When ordered Ge0.5Si4.5C2 (Cm) is calculated with r2SCAN, the DOS near E_F (about ±0.4 eV) is 0.082 states/eV per atom. When the point defect Bi_{Pt} in PdPtSTe (Pmm2) (12.5% Bi doping) is calculated with PBE, the DOS near E_F (about ±0.4 eV) is 0.228 states/eV per atom. When Ga substituting for Sn in SnSi3C2Ge2 (P3m1) (1 in 4) is calculated with PBEsol, the DOS near E_F (about ±0.4 eV) is 0.128 states/eV per atom. When the point defect V_{C} (q = 0) in Ge7C (P3m1) (32-site supercell) is calculated with rev-vdW-DF2, the DOS near E_F (about ±0.4 eV) is 0.177 states/eV per atom. When TiTa3C3 (R3m) is calculated with AM05, the DOS near E_F (about ±0.4 eV) is 0.423 states/eV per atom. When the point defect H_{i} (q = 0) in fluorite-type AuGa2 (24-site supercell) is calculated with PBEsol, the DOS near E_F (about ±0.4 eV) is 0.274 states/eV per atom. We ran PBEsol on the point defect V_{N} (q = 0) (site 2 of 4) in Ga4AlN4P (R3m) (30-site supercell) and found that its DOS near E_F (about ±0.4 eV) is 0.159 states/eV per atom. When S substituting for N in Hf4CN2 (I4/mmm) (1 in 10) is calculated with LDA, the DOS near E_F (about ±0.4 eV) is 0.416 states/eV per atom. We ran PBEsol on Hf2CSn MAX phase (remark: doubtful) and found that its DOS near E_F (about ±0.4 eV) is 0.353 states/eV per atom. We ran optB86b-vdW on ordered MoS0.25Te1.75 (Pm) and found that its DOS near E_F (about ±0.4 eV) is 0.360 states/eV per atom. When the point defect Nb_{Ta} (q = 0) in Ta2NbC3 (P-3m1) (24-site supercell) is calculated with PBEsol, the DOS near E_F (about ±0.4 eV) is 0.323 states/eV per atom. We ran r2SCAN on TaSiAs (P4/nmm) and found that its DOS near E_F (about ±0.4 eV) is 0.227 states/eV per atom. When the point defect H_{i} (q = 0) in Pd (Fm-3m) (27-site supercell) is calculated with r2SCAN+rVV10 (remark: doubtful), the DOS near E_F (about ±0.4 eV) is 1.421 states/eV per atom. When the point defect Pb_{Bi} in Cu12AlZnBi2 (P-6m2) (25% Pb doping) is calculated with PBE, the DOS near E_F (about ±0.4 eV) is 0.298 states/eV per atom. We ran PBE on the point defect B_{C} (site 2 of 5) in GeSi5C5Sn (P3m1) (5% B doping) and found that its DOS near E_F (about ±0.4 eV) is 0.126 states/eV per atom. When the point defect W_{Ti} in Zr3Ti2Si3 (P6_3/mcm) (1 in every 8 substituted) is calculated with PBEsol, the DOS near E_F (about ±0.4 eV) is 0.573 states/eV per atom. When the point defect V_{W} (q = 0) in WTaTe4 (P-6m2) (24-site supercell) is calculated with r2SCAN+rVV10, the DOS near E_F (about ±0.4 eV) is 0.610 states/eV per atom. We ran r2SCAN+rVV10 on HfZr2CN2 (P-3m1) and found that its DOS near E_F (about ±0.4 eV) is 0.278 states/eV per atom. We ran PBEsol on the point defect V_{N} (q = 0) (site 1 of 3) in HfZr3CN3 (R3m) (32-site supercell) and found that its DOS near E_F (about ±0.4 eV) is 0.273 states/eV per atom. We ran PBE on ScTi2Ru3 (P-3m1) and found that its DOS near E_F (about ±0.4 eV) is 0.375 states/eV per atom. When the point defect v_{O} (q = 0) (site 3 of 3) in NbV3O8 (Cmmm) (24-site supercell) is calculated with PBEsol, the DOS near E_F (about ±0.4 eV) is 0.534 states/eV per atom, the spin polarization P close to the Fermi level is 34.84 %, the total magnetization of the cell is 8.466 μ_B and the maximum spin magnetic moment on a single atom is 1.212 μ_B. When the point defect W_{Ti} in HfZrTiN3 (P3m1) (1 in every 4 substituted) is calculated with TPSS, the DOS near E_F (about ±0.4 eV) is 0.350 states/eV per atom. When IrCo3 (P-6m2) is calculated with PBEsol, the DOS near E_F (about ±0.4 eV) is 1.136 states/eV per atom, the spin polarization P close to the Fermi level is -15.49 % and the maximum spin magnetic moment on a single atom is 1.718 μ_B. We ran r2SCAN on the point defect H_{i} (q = 0) in In6Al (C2/m) (35-site supercell) and found that its DOS near E_F (about ±0.4 eV) is 0.411 states/eV per atom. We ran PBE+D3(BJ) on the point defect As_{Se} in HfSeTe (P3m1) (1 in every 9 substituted) and found that its DOS near E_F (about ±0.4 eV) is 0.215 states/eV per atom. We ran r2SCAN+rVV10 on the point defect Au_{Cu} in MgCuAl2 (Cmcm) (12.5% Au doping) and found that its DOS near E_F (about ±0.4 eV) is 0.254 states/eV per atom. When Hf3TaSe7Te (P3m1) is calculated with r2SCAN, the DOS near E_F (about ±0.4 eV) is 0.259 states/eV per atom. When the point defect Ba_{Ce} in CeCo2Si2 (I4/mmm) (1 in every 5 substituted) is calculated with PBEsol (remark: doubtful: the average over energy may be far from the value at the Fermi level itself, and can even change the other way), the DOS near E_F (about ±0.4 eV) is 1.315 states/eV per atom. We ran r2SCAN on Fe6SnBi (P-6m2) and found that its DOS near E_F (about ±0.4 eV) is 0.479 states/eV per atom, its spin polarization P close to the Fermi level is -28.54 % and its maximum spin magnetic moment on a single atom is 2.686 μ_B. We ran PBE on a neutral S-on-Re antisite in Re3As2S3 (P-62m) (24-atom cell) and found that its DOS near E_F (about ±0.4 eV) is 0.569 states/eV per atom. We ran rSCAN on C15 CaAl2 (Fd-3m) and found that its DOS near E_F (about ±0.4 eV) is 0.480 states/eV per atom. When a neutral In vacancy in InLiO (P4/mmm) (24-atom cell) is calculated with PBE, the DOS near E_F (about ±0.4 eV) is 0.208 states/eV per atom.